DFT results

| formula | space group | theory | computed least direct gap [eV] | density [g/cm³] | energy above competing phases [meV/atom] |
|---|---|---|---|---|---|
| LaO4Sb | #15 | HSE06 hybrid DFT | 4.27 | 6.48 | 57 |